First-principles data

According to PBEsol, rhombohedral CdInAlO4 (cadmium indium aluminum oxide) (#160) ((0001)-plane biaxial strain: +1.5%) has an out-of-plane strain normal to (0001) of -1.317 %.